Hf-Fe-Al compound HfFeAl5 (P4/mmm), -2.4% biaxial strain parallel to (110) / rSCAN / calculated VBM–CBM gap: 0.00 eV
lead aluminum bismuth oxide (Pb2AlBiO6) (Fm-3m) / r²SCAN (remark: doubtful) / directionally averaged hole effective mass (harmonic mean): 1.384 m_e
hafnium titanium silicide (HfTi2Si3) (P-1) / PET-OMat-S (machine-learned potential) / mean atomic volume: 15.8 A^3/atom
C6H4BrNO (P21/c) / HSE06+D3 / calculated VBM–CBM gap: 4.21 eV
Ge3SeTe2 (Pmmn), uniaxial [100] strain of +2.4% / r²SCAN (remark: doubtful) / shortest bond length from Te to its first coordination sphere: 2.835 Å / largest Te–ligand distance in the first coordination shell: 3.198 Å
scandium gallium aluminum nitride (ScGa2AlN4) (I-4) / LDA (remark: doubtful: it includes the strain energy of another functional's geometry) / ΔHf: -1.19 eV atom⁻¹
cadmium zirconium nitride (CdZrN2) (I41/amd) / HSE06 (remark: doubtful: it includes the strain energy of another functional's geometry) / ΔHf: -0.78 eV atom⁻¹
ZnGeF6 (P-31c) / PET-MAD-S 1.6 (machine-learned potential) / mean atomic volume: 11.4 A^3/atom
ordered W0.5Mo0.5 (Cmm2) / r²SCAN / mean atomic volume: 15.8 A^3/atom
Al3In3S2Te4 (Cm) / MACE-MPA-0+D3(BJ) (machine-learned potential) / ΔHf: -0.38 eV atom⁻¹
SnTi4SiC2 (P-6m2), uniaxial [11-20] strain of -1% / MACE-MPA-0 (machine-learned potential) / mean atomic volume: 13.9 A^3/atom
ruthenium vanadium oxide (RuVO3) (R-3) / r²SCAN / net magnetization: 0.20 μB/atom
NiCoRu2Sr4Si4 (Aem2) / HSE06 (remark: doubtful: it includes the strain energy of another functional's geometry) / ΔHf: -0.52 eV atom⁻¹
Cd5Hg3S8 (P3m1), P3m1 order with 12% unlike pairs / PBEsol / mean atomic volume: 25.0 A^3/atom
niobium molybdenum chromium nitride (NbMo2CrN4) (P3m1), P3m1 ordering, 4% unlike pairs / SevenNet-0 (machine-learned potential) / mean atomic volume: 10.2 A^3/atom
Zn2Si2P3Bi (C2) / PBEsol / directionally averaged hole effective mass (harmonic mean): 0.207 m_e
O (C2/m), 1.5 GPa / r2SCAN+D3(BJ) (remark: doubtful) / directionally averaged hole effective mass (harmonic mean): 1.597 m_e
Cd5BeS3Se3 (P3m1) / PBEsol+D3(BJ) / calculated VBM–CBM gap: 0.64 eV
SnAg2SSe2 (Cmc21) / HSE06 / calculated VBM–CBM gap: 0.92 eV
silver bismuth oxide (AgBi3O6) (P2/m) / PBEsol (remark: doubtful) / electron effective mass: 3.92 m_e
MgCdTe2 (P4/mmm) / HISS / density of states N(E) averaged over approximately EF ± 0.2 eV: 0.189 states/eV per atom / mean magnitude of the group velocity on the Fermi surface: 3.469 10⁵ m/s / polycrystalline shear modulus in the Voigt-Reuss-Hill approximation: 29.62 GPa / aggregate Young's modulus Y (VRH): 75.21 GPa / elastic tensor component C11: 93.08 GPa / elastic tensor component C12: 34.84 GPa
MoTiS2Te2 (P-6m2) / LDA / mean atomic volume: 20.3 A^3/atom
palladium nickel fluoride (PdNiF6) (R-3), FM configuration / r²SCAN / mean atomic volume: 11.6 A^3/atom
Zr-Pt-Ag compound ZrPt5Ag2 (I4/mmm) / SevenNet-l3i5 (machine-learned potential) / lowest optical phonon frequency at Γ (imaginary shown as negative): 67.62 cm⁻¹
copper zinc tin sulfide (Cu2ZnSnS4) (I-42m), uniaxial [110] strain of +2.25% / r²SCAN / strain energy: 2.728 meV per atom / σ (uniaxial, tension positive): 2.016 GPa
Sc-Ir-Cu-Zn compound Sc4IrCu2Zn (R-3m) / HSE06 / mean atomic volume: 17.5 A^3/atom
MgGeAs2 (I-42d), +2.4% biaxial strain parallel to (100) / SevenNet-l3i5+D3(BJ) (machine-learned potential) / strain energy: 4.712 meV per atom / mean in-plane stress (negative in compression): 1.233 GPa
manganese phosphide (Mn4P3) (C2/m) / HSE06 / density of states N(E) averaged over approximately EF ± 0.4 eV: 0.382 states/eV per atom / DOS spin polarization near EF: -6.45 % / maximum site-projected spin moment: 3.736 μB
W2MoSe3Te3 (P3m1) / rev-vdW-DF2 / mean atomic volume: 23.0 A^3/atom
chromium vanadium oxide (CrVO4) (C2/m), in the unit cell of NiVO4 / HSE06 / net magnetization: 0.50 μB/atom
Ir2P3N (P21) / r²SCAN / ΔHf: -0.42 eV atom⁻¹
Ca3SeTe2 (P-3m1), on the lattice of Ca3STe2 / HSE06 / bulk elastic modulus: 50 GPa